Calculated properties

r²SCAN + transition-state theory with r²SCAN vibrations predicts that the W adatom on (110)-oriented C11b WSi2 with a mixed Si/W top layer (bulk-terminated surface) (remark: this method missed its lab check on pure metals' adatoms; its lowest form is W on Si's site plus Si adatom; uses lower magnetic states in which it wasn't relaxed; this ideal face wouldn't be stable in equilibrium) has a log10 of the defect diffusion coefficient in cm²/s at 300 °C perpendicular to [-110] of -22.5.
r2SCAN gives Pca2₁ HfO2 with Y on 3.12% and V on 3.12% of the cation sites (0 GPa, Hf30YVO64 quasirandom supercell, single configuration, single domain, 1-axis on the long axis, 3-axis on the polarization vector as defined from cubic fluorite) (remark: not checked against measurements) an elastic stiffness C44 of 88 GPa, an elastic stiffness C55 of 75 GPa and an elastic stiffness C66 of 119 GPa.